Computed values

[r2SCAN] Rh6Sn5Bi (P-6, hexagonal): logarithmic moment ω_log of the Eliashberg spectral function at the r2SCAN level = 12.6 meV, λ⟨ω²⟩ (r2SCAN) = 57 meV²